Computed values

B4Mn(101) surface in P4_2/nmc
functional: r2SCAN
surface energy: 0.42 J/m2

AsKMgO4(0001) surface in P6_3
functional: r2SCAN
surface energy: 0.62 J/m2

Bi2O6Sr(2-1-11) surface in P-31m
functional: r2SCAN
surface energy: 0.82 J/m2

MnZrF6·5H2O in C2, (010) surface
functional: r2SCAN+U+rVV10
surface energy: 0.43 J/m2

Nd(OH)2F in P21/m, (10-1) surface
functional: r2SCAN+rVV10
surface energy: 0.59 J/m2

CdGeSe4Zn(100) surface in I-4
functional: r2SCAN
surface energy: 0.35 J/m2

Mo3Ta(112) surface in Imma
functional: r2SCAN
surface energy: 3.24 J/m2

GeTe2Tl(140) surface in Pbam
functional: r2SCAN+rVV10
remark: may be polar
surface energy: 0.28 J/m2